First-principles data

LDA predicts that trigonal TiNi2Si6 (10-10) in P-3m1 (12.8 Å slab) (remark: doubtful: it includes the strain energy of another functional's geometry) has a surface energy of 1.70 J m⁻². r²SCAN predicts that monoclinic ZrTaW2C4 (010) in P21/m (6.2 Å slab) has a surface energy of 2.96 J m⁻². r2SCAN+rVV10 predicts that monoclinic WSi2O6 (001) in C2/c (4.8 Å slab) (remark: doubtful: it includes the strain energy of another functional's geometry) has a surface energy of 1.64 J m⁻². HSE06 gives tetragonal ScHf4Rh5 (101) in P4/mmm (12.6 Å slab) (remark: doubtful: it includes the strain energy of another functional's geometry) a surface energy of 2.08 J m⁻². SevenNet-l3i5 (machine-learned potential) predicts that tetragonal Co2ZnSi (110) in P4/mmm (15.2 Å slab) has a surface energy of 1.49 J m⁻². HSE06 predicts that trigonal TlPtAsO6 (11-20) in P312 (7.6 Å slab) has a surface energy of 1.44 J m⁻². PBEsol gives the (001) surface of K2NbCl2Br4 in C2/m (5.9 Å film) a surface energy of 0.06 J m⁻². PBEsol predicts that hexagonal ZrPtSi (10-10) in P63mc (14.6 Å slab) has a surface energy of 2.34 J m⁻². r²SCAN predicts that orthorhombic CaMgSb2 (100) in Pmmn (8.7 Å slab) has a surface energy of 0.67 J m⁻². r²SCAN predicts that rhombohedral Hf2ZnN (11-20) in R-3m (9.6 Å slab) has a surface energy of 2.11 J m⁻². PBEsol predicts that the (100) surface of K2NiCl4 in I4/mmm (11.8 Å film) (remark: doubtful: the cells may be in different spin or electronic states, so their differences needn't come from the stated change) has a surface energy of 0.19 J m⁻². r²SCAN gives hexagonal Zr3PtCu2Al3 (10-10) in P-62m (22.7 Å slab) a surface energy of 2.22 J m⁻².